Simulation summary

| formula | symmetry | theory | remark | theoretical band gap [eV] |
|---|---|---|---|---|
| neodymium orthoarsenate (NdAsO$_{4}$) | No. 14 | r2SCAN | 4f levels left out | 4.96 |
| Mg$_{13}$RuRh$_{6}$Cu$_{21}$In | No. 146 | r2SCAN | - | 0.00 |
| GaB$_{26}$As$_{27}$ | No. 119 | r2SCAN | - | 0.73 |
| ZnMn$_{2}$O$_{3}$ | No. 12 | r2SCAN | - | 0.48 |
| Li$_{2}$AgMg$_{2}$In$_{3}$S$_{8}$ | No. 81 | HSE06 | - | 2.76 |
| AlP$_{2}$O$_{6}$NH$_{3}$F | No. 143 | r2SCAN | - | 6.14 |
| Sc2Hf2N3F2 | R-3m | r2SCAN | - | 0.00 |
| ordered In$_{0.5}$Al$_{0.5}$Br$_{3}$ | R3 | HSE06 | - | 4.06 |
| Ga$_{13}$BiAs$_{12}$ | No. 146 | HSE06 | - | 1.06 |
| SnAsBr | No. 88 | HSE06 | - | 1.49 |
| BaBeSi$_{2}$S$_{6}$ | No. 140 | HSE06 | - | 4.22 |
| MgS$_{2}$ | No. 205 | HSE06 | - | 3.55 |
| LiTlCd$_{2}$Te$_{4}$ | No. 121 | an optimally tuned hybrid with spin-orbit coupling | - | 1.31 |
| La$_{2}$Mo$_{6}$S$_{9}$ | No. 2 | HSE06 | - | 1.75 |
| HfSiS$_{4}$ | No. 12 | r2SCAN | - | 1.66 |
| Sr$_{3}$MgGeTe$_{2}$ | No. 129 | HSE06 | - | 0.08 |